Computed values

- HfPt2 (space group I4/mmm): r2SCAN meta-GGA compression modulus 209 GPa
- Hf5Pd25Te8 (space group I4/m): r2SCAN meta-GGA compression modulus 36 GPa